Simulation summary

[B3LYP-D4/C-PCM with no outer waters] [In(C5HF6O2)(H2O)4]2+ cation in aqueous media, octahedral, singlet, ligand bound by 2 carbonyl O; ligand, in any protonation state: hexafluoroacetylacetonate: shortest bond length from In to the ligand's carbonyl O = 2.159 Å, longest bond length from In to the ligand's carbonyl O = 2.166 Å, r_min(In–O_water) = 2.190 Å, largest In–Ow bond distance = 2.209 Å